Xe in P63/mmc / rVV10 / volume per atom 54.4 Å^3/atom
RnF3 in P21/c, same cell size and shape as XeF3 / HSE06+D3 / computed smallest valence-to-conduction band gap at the same k-point 4.563 eV
Zr2S in P63/mmc, pressurized to 2.5 GPa / HSE12s / DOS near EF (about ±0.2 eV) 0.322 states/eV per atom
NbSe2 in R3m / r2SCAN+D3(BJ) / DOS near EF (about ±0.2 eV) 0.697 states/eV per atom
Co5Ni3 in Cmmm, +2.25% uniaxial strain parallel to [100] / MEAM (force field) / volume per atom 11.1 Å^3/atom
Y6Al2O in Fm-3m / DFT-r2SCAN / K0 66 GPa
MnNiSb2 in P-3m1 / DFT-HSE06 (remark: not the ground state) / computed band gap Eg 0.00 eV
In3Ag2Co2Sb3 in P3m1, pressurized to 2 GPa / DFT-HSE06 / computed band gap Eg 0.00 eV